Computed values

Task: estimate the r2SCAN result for an O atom (bonded to 2 Ga and 1 Zn; 3.89 Å from the defect) at interstitial H (charge +1; as a hydroxyl; nearest metals In at 2.8 Å, Zn at 2.9 Å, In at 3.0 Å, Zn at 3.0 Å and In at 3.1 Å) in low-density amorphous InGaZnO4 (5.24 g/cm³) (remark: such values missed their lab check; a learned potential made the glass; includes a lasting rearrangement of the glass).
Answer: ¹⁷O QCC (C_Q) -6.05 MHz and electric-field-gradient (EFG) asymmetry η 0.68